Simulation summary

[ωB97M-V//ωB97X-D3(BJ)] gaseous Al(CF3)2, name: bis(trifluoromethyl)aluminium: root-mean-square radius of the excess electron's orbital at the optimized anion geometry = 1.9 Å
[ωB97M-V//ωB97X-D3(BJ)] gaseous CoH(CO)3, name: tricarbonylhydridocobalt: root-mean-square radius of the excess electron's orbital at the optimized anion geometry = 1.8 Å
[ωB97M-V//ωB97X-D3(BJ)] gaseous AlMe(SiMe3), name: methyl(trimethylsilyl)aluminium: root-mean-square radius of the excess electron's orbital at the optimized anion geometry = 2.3 Å
[ωB97M-V//ωB97X-D3(BJ)] gaseous GaMeF, name: fluoro(methyl)gallium: root-mean-square radius of the excess electron's orbital at the optimized anion geometry = 2.1 Å
[ωB97M-V//ωB97X-D3(BJ)] gaseous Ir(Me-amd)(C2H4)2, name: (N,N'-dimethylacetamidinato)bis(ethylene)iridium: root-mean-square radius of the excess electron's orbital at the optimized anion geometry = 1.7 Å
[ωB97M-V//ωB97X-D3(BJ)] gaseous GaMe3, name: trimethylgallium (TMGa) (remark: the ion is at best metastable): root-mean-square radius of the excess electron's orbital at the optimized anion geometry = 2.4 Å
[ωB97M-V//ωB97X-D3(BJ)] gaseous Te(CF3)2, name: bis(trifluoromethyl)tellurium: root-mean-square radius of the excess electron's orbital at the optimized anion geometry = 2.0 Å
[ωB97M-V//ωB97X-D3(BJ)] gaseous InMeF, name: fluoro(methyl)indium: root-mean-square radius of the excess electron's orbital at the optimized anion geometry = 2.2 Å
[ωB97M-V//ωB97X-D3(BJ)] gaseous CClBr2I, name: dibromochloroiodomethane: root-mean-square radius of the excess electron's orbital at the optimized anion geometry = 2.2 Å
[ωB97M-V//ωB97X-D3(BJ)] gaseous Ga(GeH3)Cl2, name: dichloro(germyl)gallium: root-mean-square radius of the excess electron's orbital at the optimized anion geometry = 2.2 Å
[ωB97M-V//ωB97X-D3(BJ)] gaseous GeCl(NH2)3, name: triaminochlorogermane: root-mean-square radius of the excess electron's orbital at the optimized anion geometry = 2.1 Å
[ωB97M-V//ωB97X-D3(BJ)] gaseous RhCp(NCMe), name: (acetonitrile)(cyclopentadienyl)rhodium (remark: spin-contaminated): root-mean-square radius of the excess electron's orbital at the optimized anion geometry = 2.3 Å
[ωB97M-V//ωB97X-D3(BJ)] gaseous GaMe3(PH3), name: trimethyl(phosphine)gallium (remark: the ion is at best metastable): root-mean-square radius of the excess electron's orbital at the optimized anion geometry = 2.5 Å
[ωB97M-V//ωB97X-D3(BJ)] gaseous RhI(CO)2, name: dicarbonyliodorhodium: root-mean-square radius of the excess electron's orbital at the optimized anion geometry = 2.0 Å
[ωB97M-V//ωB97X-D3(BJ)] gaseous Mo(CO)4(NMe3), name: tetracarbonyl(trimethylamine)molybdenum: root-mean-square radius of the excess electron's orbital at the optimized anion geometry = 2.2 Å
[ωB97M-V//ωB97X-D3(BJ)] gaseous GaMe2I, name: iododimethylgallium: root-mean-square radius of the excess electron's orbital at the optimized anion geometry = 2.2 Å
[ωB97M-V//ωB97X-D3(BJ)] gaseous GeH3(SiH3), name: (silyl)germane (remark: the ion is at best metastable): root-mean-square radius of the excess electron's orbital at the optimized anion geometry = 2.6 Å
[ωB97M-V//ωB97X-D3(BJ)] gaseous AlMe2(Me-amd), name: (N,N'-dimethylacetamidinato)dimethylaluminium (remark: the ion is at best metastable): root-mean-square radius of the excess electron's orbital at the optimized anion geometry = 2.2 Å
[ωB97M-V//ωB97X-D3(BJ)] gaseous IrBr(CO)3, name: bromotricarbonyliridium: root-mean-square radius of the excess electron's orbital at the optimized anion geometry = 2.3 Å
[ωB97M-V//ωB97X-D3(BJ)] gaseous SnH3(vinyl), name: trihydrido(vinyl)tin (remark: the ion is at best metastable): root-mean-square radius of the excess electron's orbital at the optimized anion geometry = 2.4 Å
[ωB97M-V//ωB97X-D3(BJ)] gaseous ZnMe(SiCl3), name: methyl(trichlorosilyl)zinc: root-mean-square radius of the excess electron's orbital at the optimized anion geometry = 2.4 Å
[ωB97M-V//ωB97X-D3(BJ)] gaseous AlCl2(Me-amd), name: dichloro(N,N'-dimethylacetamidinato)aluminium (remark: the ion is at best metastable): root-mean-square radius of the excess electron's orbital at the optimized anion geometry = 2.0 Å
[ωB97M-V//ωB97X-D3(BJ)] gaseous ZnMe(SiH3), name: methyl(silyl)zinc (remark: the ion is at best metastable): root-mean-square radius of the excess electron's orbital at the optimized anion geometry = 2.7 Å
[ωB97M-V//ωB97X-D3(BJ)] gaseous GaMe2(NHMe), name: dimethyl(methylamido)gallium (remark: the ion is at best metastable): root-mean-square radius of the excess electron's orbital at the optimized anion geometry = 2.5 Å